La2Pd2O7 (Fd-3m) by r2SCAN for the defects, against the other code's G0W0 band edges → p-type limit of E_F − E_V(G0W0) -0.20 eV, n-type pinning energy below the G0W0 conduction band minimum -0.51 eV
tetragonal Ba5Bi2O2 (#123) by r2SCAN+rVV10 → E_f -1.93 eV per atom
tetragonal CaRh4P3 (0 0 1) (#123) by the study of adsorption in BEEF-vdW (on RPBE's structures) → standard deviation σ_BEEF of the binding energy of adsorbed CO 0.22 eV
monoclinic RbAgHfTe3 (#11) by an optimally tuned hybrid (PBE-based) → tuned short-range exact-exchange admixture 29.5 %, spread of the Wannier function used for tuning 3.46 Å²
CsCl-type ScPt by r2SCAN → bulk modulus 151 GPa
tetragonal Al2SnTe (2 1 1) (#122) by r2SCAN+rVV10 → surface energy σ 0.70 J m⁻²
G-phase Hf6Co7Al16 by r2SCAN → shear modulus G 101 GPa, elastic modulus 245 GPa
rhombohedral PdAl (10-10) by r2SCAN+rVV10 → surface energy σ 1.86 J m⁻²